Computed values

## gas-phase oxidative addition of HCl to RhCl(PF3)2 to form RhHCl2(PF3)2
PBE0-D3(BJ)//ωB97X-D3(BJ) results
remark: the same calculation in ωB97M-V missed its lab check on transition metals' reaction enthalpies
ΔH_rxn at 298 K: -60.6 kJ mol⁻¹

## gas-phase reaction MoCp2Cl2 → MoCpCl2 + Cp
rev-vdW-DF2//PBE0-D3(BJ) results
remark: not checked against measurements
enthalpy of reaction at 298 K: 282.7 kJ mol⁻¹

## gas-phase reaction MoOF3 → MoF3 + O
optB88-vdW//PBE0-D3(BJ) results
remark: not checked against measurements
enthalpy of reaction at 298 K: 650.0 kJ mol⁻¹

## the gas-phase silylation NbBr5 + Si2H6 → Nb(SiH3)Br4 + SiH3Br
ωB97M-V//ωB97X-D3(BJ) results
remark: not checked against measurements
ΔH_rxn at 298 K: -11.3 kJ mol⁻¹
ΔGr at 1 bar and 100 °C: -14.6 kJ mol⁻¹
ΔGr at 1 bar and 200 °C: -15.1 kJ mol⁻¹
ΔGr at 1 bar and 300 °C: -15.6 kJ mol⁻¹
ΔGr at 1 bar and 400 °C: -16.1 kJ mol⁻¹

## gas-phase reaction CH3CHNH → CH3CN + H2
r²SCAN-D4//PBE0-D3(BJ) results
remark: not checked against measurements
enthalpy of reaction at 298 K: 46.6 kJ mol⁻¹

## the gas-phase reaction Al(acac)I2 → Al(CH3)I2 + CH3C(O)CHCO, acac: acetylacetonate
PBE0-D3(BJ) results
remark: not checked against measurements
enthalpy of reaction at 298 K: 355.3 kJ mol⁻¹
ΔS_rxn (298 K, 1 bar): 226 J/(mol K)

## gas-phase reaction Pt(acac)2 + H2O → Pt(OH)(acac) + Hacac, acac: acetylacetonato
PBE0-D3(BJ) results
remark: not checked against measurements
enthalpy of reaction at 298 K: 199.6 kJ mol⁻¹
ΔS_rxn at 298 K and 1 bar: 81 J/(mol K)

## gas-phase reaction RuCpEt(CO)2 + NH3 → RuCp(NH2)(CO)2 + C2H6
ωB97M-V//PBE0-D3(BJ) results
remark: not checked against measurements
enthalpy of reaction at 298 K: 28.1 kJ mol⁻¹
Gibbs energy change on reaction at 298 K and 1 bar: 25 kJ mol⁻¹
Gibbs energy change on reaction at 500 K and 1 bar: 23 kJ mol⁻¹
Gibbs energy change on reaction at 700 K and 1 bar: 21 kJ mol⁻¹

## gas-phase reaction HfCl4 + cyclo[OSiH2OSiH2] → Hf(OSiH2OSiH2Cl)Cl3, second reactant: a molecular model of a siloxane ring of two Si; surface modeled: silica
ωB97M-V//ωB97X-D3(BJ) results
remark: not checked against measurements; the new group bends back onto the metal, which a surface may not allow
ΔH_rxn at 298 K: -135.5 kJ mol⁻¹
ΔGr at 1 bar and 100 °C: -83.9 kJ mol⁻¹
ΔGr at 1 bar and 200 °C: -68.9 kJ mol⁻¹
ΔGr at 1 bar and 300 °C: -53.9 kJ mol⁻¹
ΔGr at 1 bar and 400 °C: -38.9 kJ mol⁻¹

## gas-phase abstraction from SiH2I2 by CH3 to form SiHI2 and CH4
CCSD(T)//ωB97X-D3(BJ) results
ΔH_rxn at 298 K: -70.5 kJ mol⁻¹

## protonolysis reaction Ga(CH3)3(g) + N2H4(g) → Ga(NH2NH)(CH3)2(g) + CH4(g)
ωB97M-V//ωB97X-D3(BJ) results
ΔH_rxn at 298 K: -65.4 kJ mol⁻¹
ΔGr at 1 bar and 100 °C: -56.6 kJ mol⁻¹
ΔGr at 1 bar and 200 °C: -54.6 kJ mol⁻¹
ΔGr at 1 bar and 300 °C: -52.6 kJ mol⁻¹
ΔGr at 1 bar and 400 °C: -50.7 kJ mol⁻¹

## gas-phase oxidative addition Ru(PhEt) + HI → RuH(PhEt)I, PhEt: ethylbenzene
ωB97M-V//ωB97X-D3(BJ) (ωB97X-V for some structures) results
remark: this method missed its lab check on transition metals' reaction enthalpies
ΔH_rxn at 298 K: -261.5 kJ mol⁻¹
ΔGr at 1 bar and 100 °C: -200.8 kJ mol⁻¹
ΔGr at 1 bar and 200 °C: -183.9 kJ mol⁻¹
ΔGr at 1 bar and 300 °C: -166.9 kJ mol⁻¹
ΔGr at 1 bar and 400 °C: -149.9 kJ mol⁻¹

## gas-phase reaction Mo(cyclo[CH2CHCHCHCHCHCH])(CO)2 + Si(OH)2(OSiH3)2 → MoH(cyclo[CH2CHCHCHCHCHCH])(OSi(OH)(OSiH3)2)(CO)2, second reactant: a molecular model of a geminal silanol; surface modeled: silica
PW6B95-D3(BJ)//ωB97X-D3(BJ) results
remark: not checked against measurements
ΔH_rxn at 298 K: -91.3 kJ mol⁻¹

## gas-phase reaction SiCl3(CH2CH2CH3) + Si(O)(OSiH3)2 → SiCl(OSiH3)2(OSiCl2(CH2CH2CH3)), second reactant: a molecular model of a silanone, which is an Si=O; surface modeled: silica
PBE0-D3(BJ)//ωB97X-D3(BJ) results
remark: not checked against measurements
ΔH_rxn at 298 K: -323.9 kJ mol⁻¹

## gas-phase reaction InMe2(NHiPr) → InMe2(NH2) + propene
CCSD(T)//PBE0-D3(BJ) results
remark: not checked against measurements
enthalpy of reaction at 298 K: 64.1 kJ mol⁻¹

## gas-phase reaction Ru(MeCp)(dmpd) + NH3 → Ru(dmpd)(NH2) + MeCpH, dmpd: 2,4-dimethylpentadienyl
ωB97M-V//PBE0-D3(BJ) results
remark: not checked against measurements
enthalpy of reaction at 298 K: 246.6 kJ mol⁻¹
Gibbs energy change on reaction at 298 K and 1 bar: 233 kJ mol⁻¹
Gibbs energy change on reaction at 500 K and 1 bar: 223 kJ mol⁻¹
Gibbs energy change on reaction at 700 K and 1 bar: 214 kJ mol⁻¹

## gas-phase reaction Si(NHtBu)(OMe)3 → Si(NH2)(OMe)3 + Me2C=CH2
ωB97M-V//PBE0-D3(BJ) results
remark: not checked against measurements
enthalpy of reaction at 298 K: 66.9 kJ mol⁻¹
Gibbs energy change on reaction at 298 K and 1 bar: 9 kJ mol⁻¹
Gibbs energy change on reaction at 500 K and 1 bar: -33 kJ mol⁻¹
Gibbs energy change on reaction at 700 K and 1 bar: -74 kJ mol⁻¹

## gas-phase reaction Si(CH3)3(OC(CF3)(CHC(CF3)(O))) → Si(CH3)2(OC(CF3)(CHC(CF3)(O))) + CH3
CCSD(T)//PBE0-D3(BJ) results
enthalpy of reaction at 298 K: 147.8 kJ mol⁻¹

## gas-phase reaction MoCl4(NCMe)2 + NH3 → MoCl3(NH2)(NCMe)2 + HCl, NCMe: acetonitrile
CCSD(T)//PBE0-D3(BJ) results
remark: not checked against measurements
enthalpy of reaction at 298 K: 26.7 kJ mol⁻¹

## gas-phase reaction Ru(EtCp)(dmpd) → Ru(EtCp) + dmpd, dmpd: 2,4-dimethylpentadienyl
r²SCAN-D4//PBE0-D3(BJ) results
remark: not checked against measurements
enthalpy of reaction at 298 K: 499.0 kJ mol⁻¹

## gas-phase reaction BH2F → BF + H2
PBE0-D3(BJ) results
remark: not checked against measurements
enthalpy of reaction at 298 K: 226.7 kJ mol⁻¹
ΔS_rxn (298 K, 1 bar): 108 J/(mol K)

## the gas-phase reaction HfI4 + HF → HfFI3 + HI
PBE0-D3(BJ) results
enthalpy of reaction at 298 K: -27.1 kJ mol⁻¹
ΔS_rxn at 298 K and 1 bar: 24 J/(mol K)

## gas-phase reaction SnMe3(OEt) → SnHMe3 + MeCHO
ωB97M(2)//PBE0-D3(BJ) results
remark: not checked against measurements
enthalpy of reaction at 298 K: 95.1 kJ mol⁻¹

## the gas-phase reaction PH2(OiPr) → PH + iPrOH
PBE0-D3(BJ) results
remark: not checked against measurements
enthalpy of reaction at 298 K: 212.6 kJ mol⁻¹
ΔS_rxn at 298 K and 1 bar: 154 J/(mol K)

## gas-phase reaction TaBr4 → TaBr3 + Br
r²SCAN+rVV10//PBE0-D3(BJ) results
remark: not checked against measurements; a ground state's spin is unsure
enthalpy of reaction at 298 K: 379.8 kJ mol⁻¹

## the gas-phase addition VOCl3 + CH3OH → V(CH3O)(OH)Cl3
PBE0-D3(BJ)//ωB97X-D3(BJ) results
remark: not checked against measurements
ΔH_rxn at 298 K: 38.5 kJ mol⁻¹

## the gas-phase addition MoO2Cl2 + H2 → Mo(OH)2Cl2
PBE0-D3(BJ)//ωB97X-D3(BJ) results
remark: not checked against measurements
ΔH_rxn at 298 K: 3.8 kJ mol⁻¹

## gas-phase reaction Al(CH3CH(CH2)CH3)2(N(CH3)2) → Al(CH3CH(CH2)CH2)(CH3CH(CH2)CH3) + HN(CH3)2
CCSD(T)//PBE0-D3(BJ) results
remark: not checked against measurements
enthalpy of reaction at 298 K: 194.9 kJ mol⁻¹

## the gas-phase insertion MoF6 + SiCl2 → Mo(SiCl2F)F5
r²SCAN-D4//ωB97X-D3(BJ) results
remark: the same calculation in ωB97M-V missed its lab check on transition metals' reaction enthalpies; a species has a lower, rearranged form
ΔH_rxn at 298 K: -175.0 kJ mol⁻¹

## gas-phase reaction Al(C2H5)2(dmap) → Al(C2H5)2 + dmap, dmap: 1-dimethylamino-2-propoxide
r²SCAN+rVV10//PBE0-D3(BJ) results
remark: not checked against measurements
enthalpy of reaction at 298 K: 531.8 kJ mol⁻¹

## gas-phase reaction Ta(CH3O)5 → TaH(CH3O)4 + HCHO
RPBE//PBE0-D3(BJ) results
remark: not checked against measurements
enthalpy of reaction at 298 K: 168.1 kJ mol⁻¹

## the gas-phase reaction ZnI2 + HF → ZnFI + HI
r²SCAN-D4//PBE0-D3(BJ) results
remark: not checked against measurements
enthalpy of reaction at 298 K: 77.2 kJ mol⁻¹